DD-r2SCAN gives an Al dopant on a Hf site (Al$_{\mathrm{Hf}}$) in m-hafnia (net spin 2 μB at charge +1 and 1 μB at charge 0) (remark: the same atoms are lower as another defect; the host also self-traps holes; from an extrapolated curve; such barriers missed their lab check, and real ones can be far lower) a hole capture barrier E$_b$ (classical, CCD, initial charge state q = 0) of 0.01 eV and a ΔE$_b$ for h⁺ capture (Marcus), initial charge state 0 of 0.01 eV. DFT-HSE06 predicts that the Ir interstitial (Ir$_{\mathrm{i}}$) in β-silicon nitride (net spin 1 μB at charge 0 and 0 μB at charge -1) (remark: the carrier changes its orbital on the way; such barriers missed their lab check, and real ones can be far lower) has a ΔE$_b$ for electron capture, q = 0 (classical, from potential energy curves along the configuration coordinate) of 0.52 eV, a Marcus electron-capture barrier, q = 0 of 0.18 eV and a ΔE$_b$ for h⁺ capture (Marcus), initial charge state -1 of 0.57 eV.